With hybrid DFT (HSE06), we obtain for Mg<sub>2</sub>Cd<sub>2</sub>Sn<sub>2</sub>Se<sub>5</sub>S (Cm) an energy of mixing from MgCdSnS3 and MgCdSnSe3 in the P3m1 structure of 2.413 meV/atom.